Formula	System	Functional	Remark	Result
amorphous oxide of In and Ga in the atomic ratio 2:1	In atom (neighbours O at 2.10, 2.11, 2.11, 2.14 and 2.21 Å; nearest metal Ga at 3.06 Å; 2.36 Å from the defect) at an O vacancy (charge +1; the missing O was bonded to 4 In; nearest metals In at 2.1 Å, In at 2.2 Å, In at 2.4 Å, In at 2.5 Å and Ga at 3.4 Å)	r2SCAN	a learned potential made the glass; it may ionize in a larger cell; this form is never the stable one in HSE06	spin-up minus spin-down s-electron count in the atomic PAW sphere 0.013 electrons; spin-up minus spin-down p occupancy of the atom's PAW sphere 0.004 electrons; d-projected spin population within the atomic PAW sphere 0.003 electrons
amorphous mixed oxide of indium, gallium and zinc in the atomic proportions 5:1:3	In atom (bonded to 6 O; 2.94 Å from the defect) at interstitial H (charge -1; as H on metal; nearest metals Zn at 1.6 Å, Zn at 1.7 Å, Zn at 2.9 Å, In at 2.9 Å and Ga at 3.0 Å)	r2SCAN	not checked against measurements; a learned potential made the glass; usually not the lowest form at this charge; without the cell's charged background, about 0.2 eV higher per unit of positive charge; with the core hole its sign may differ	initial-state In 1s binding energy relative to the average for indium in the defect-free film -0.29 eV; initial-state In 1s core-level shift (CLS) from the same atom's binding energy in the pristine structure -0.09 eV
a-Hf2Si2O5N2	reaction Hf-N + NH3 → Hf-NH2 + H-N of one molecule with one Hf-N bond, at one 2.01 Å bond picked for a low transition state and for a low product, with the attacked Hf bonded to 4 O and 2 N, and the leaving N to 2 Si and 1 Hf at angles of 121° and 138° to the bond, in the product	r2SCAN+rVV10	a learned potential made the glass; other bonds change too; the attacked bond doesn't fully break	d(Hf–N) between the attacked and leaving atoms 2.24 Å; interatomic distance from the attacked Hf center to the N of the reacting molecule 2.27 Å; distance of the transferred hydrogen atom from the molecule's nitrogen atom 3.84 Å; distance d(N–H) between the leaving and transferred atoms 1.03 Å
C2H5(a) → CH3(a) + CH2(a) on the copper (111) surface	-	harmonic transition-state theory on RPBE//rev-vdW-DF2	-	lg(k_fwd/s⁻¹) at 200 °C -4.2; lg(k_fwd/s⁻¹) at 300 °C -1.2; lg(k_fwd/s⁻¹) at 400 °C 0.9; lg(k_rev/s⁻¹) at 300 °C, site-normalised, unit coverages 8.3
bare CoSi2(111) slab whose topmost trilayer is Si–Co–Si	Cl atom (bonded to Si of the surface) of reacted ClF3 (split into Cl (on Si) and 3 × F (on Si)), coverage 0.91 per nm²	PBEsol ΔSCF on r2SCAN+rVV10 geometries	its lab check passed, but had no case like this; other products may be lower	BE(Cl 2p3/2) relative to the Fermi edge with single-line experimental calibration 198.65 eV
a-InGaZnO4 at a low density of 5.53 g/cm³	Zn atom (bonded to 4 O; 3.29 Å from the defect) at interstitial H (charge +1; as a hydroxyl; nearest metals Ga at 2.3 Å, In at 2.8 Å, In at 2.9 Å, In at 3.2 Å and In at 3.3 Å)	r2SCAN	not checked against measurements; a learned potential made the glass; without the cell's charged background, about 0.2 eV higher per unit of positive charge; with the core hole its sign may differ	initial-state Zn 1s binding energy relative to the average for zinc in the defect-free film 0.18 eV; initial-state Zn 1s core-level shift (CLS) from the same atom's binding energy in the pristine structure 0.23 eV
the reaction SiH3Cl* → SiH2Cl* + H* on Ru/Si-terminated CsCl-type RuSi(110)	-	rev-vdW-DF2	it probably has a faster way to split	length of the breaking Si-H bond in the transition state 3.26 Å; modulus of the imaginary harmonic frequency of the transition structure on a rigid slab 480 cm⁻¹; net adsorbate charge at the transition state from Bader analysis -0.06 e; ZPE correction to Ea,fwd -0.07 eV
He–Ag pair (neutral atoms, isolated)	lowest electronic state found, spin-unrestricted	scalar-relativistic r2SCAN	-	⟨S^2⟩ at 2.2 Å separation 0.75; ⟨S^2⟩ at 2.4 Å separation 0.75; ⟨S^2⟩ at 2.6 Å separation 0.75; ⟨S^2⟩ at 2.8 Å separation 0.75
amorphous mixed oxide of indium, gallium and zinc in the atomic proportions 1:1:2	In atom (neighbours O at 2.09, 2.14, 2.15, 2.24 and 2.27 Å; nearest metal Zn at 2.83 Å; 2.19 Å from the defect) at an O vacancy (charge +1; the missing O was bonded to 1 In, 1 Ga and 2 Zn; nearest metals Zn at 1.8 Å, Ga at 1.9 Å, In at 2.2 Å, Zn at 2.4 Å and In at 3.4 Å)	r2SCAN	not checked against measurements; a learned potential made the glass; it may ionize in a larger cell; this method's Ga and In couplings were 30 to 70% too small in two measured radicals; the isotropic part lacks core polarization; this form is never the stable one in HSE06	isotropic hyperfine parameter a for In-115 202 MHz; smallest-magnitude eigenvalue of the In-115 hyperfine matrix 183 MHz; ¹¹⁵In A-tensor principal value (middle by absolute value) 185 MHz; largest-magnitude principal value of the ¹¹⁵In hyperfine tensor 236 MHz
amorphous mixed oxide of indium, gallium and zinc in the atomic proportions 10:1:1	O atom (bonded to 3 In; 3.19 Å from the defect) at interstitial H (charge +1; as a hydroxyl; nearest metals In at 2.6 Å, In at 2.6 Å, In at 3.0 Å, In at 3.1 Å and In at 3.2 Å)	LAK on r2SCAN geometries	such values missed their lab check; a learned potential made the glass; includes a lasting rearrangement of the glass	electric quadrupole coupling constant C_Q of the O-17 nucleus -3.78 MHz
Si–Se pair (neutral atoms, isolated)	lowest electronic state found, head-on collision, by centre-of-mass energy	scalar-relativistic LDA	not checked against measurements	minimum internuclear distance at a collision energy of 1 eV 1.541 Å; minimum internuclear distance at a collision energy of 3 eV 1.499 Å; minimum internuclear distance at a collision energy of 10 eV 1.391 Å; minimum internuclear distance at a collision energy of 30 eV 1.214 Å; minimum internuclear distance at a collision energy of 100 eV 0.944 Å; minimum internuclear distance at a collision energy of 300 eV 0.708 Å
bare W(110)	SiH2I2 adsorbed on a full inhibitor layer of aniline (bound by aniline → C6H6N* + ½ H2; 2.0 per nm²), 1.48 nm² cell	r2SCAN+rVV10	-	minimum interatomic distance between I of the adsorbed molecule and W of the substrate surface 2.78 Å; minimum interatomic distance between Si of the adsorbed molecule and W of the substrate surface 2.53 Å; height of the precursor Si atom above the topmost heavy atom of the undisturbed layer -0.3 Å; net Bader charge of the adsorbed molecule -1.10 e
an O vacancy with 2 N in place of 2 O beside it near the interface of amorphous HfO2 on amorphous InGa3Zn2O8	0.7 Å into the amorphous InGa3Zn2O8 from interface 1	HSE06	one site in one model; the defect moves or rebonds away from this site	total spin moment in charge state +1 1 Bohr magnetons; largest local magnetic moment by Hirshfeld analysis, on N, charge state +1 0.77 Bohr magnetons
reaction ZnHCl(g) + e⁻ → ZnH⁺(g) + Cl(g) + 2e⁻	-	r2SCAN-D4//ωB97X-D3(BJ)	not checked against measurements	thermodynamic energy threshold E_thr at 0 K 12.71 eV
P42/nmc tetragonal Hf0.5Zr0.5O2, B on 6.25% of cation sites, compensating O vacancies on 1.56% of O sites	stress-free, one quasi-random Hf15Zr15B2O63 cell	LDA	not checked against measurements; the tetragonal cell is distorted, and is tetragonal only on average	shortest cell edge in the pseudocubic setting 5.026 Å; middle pseudocubic lattice parameter 5.029 Å; pseudocubic long-axis length 5.101 Å
bond scission in CHNH* yielding CNH* + H* on hexagonal MoSi2(10-11) terminated by Si atoms	-	optB88-vdW//rev-vdW-DF2	the same calculation in rev-vdW-DF2 missed its lab check	barrier height from the adsorbed reactant to the transition state 1.52 eV